Calculated properties

ωB97X-D3(BJ) gives gaseous Cd(OH)⁻ (singlet, anion of: hydroxocadmium) a Hirshfeld charge on the Cd atom of -0.41 e and a Hirshfeld charge on the hydroxo ligand of -0.59 e.